Computed values

Task: estimate the r2SCAN+rVV10 result for a freestanding ZrO$_2$ membrane with (100) faces and 12 cation layers, derived from the tetragonal P42/nmc polymorph (bare slab, Miller indices for a 3.6 × 3.6 × 5.2 Å cell) (remark: not checked against measurements).
Answer: surface energy (mean of both faces) 1.64 J/m², energy relative to the bulk monoclinic (P21/c) phase 380.6 meV per cation, energy of the crystal that it was cut from relative to the bulk monoclinic (P21/c) phase 60.9 meV per cation and magnitude of the difference between its faces' vacuum levels 0.01 eV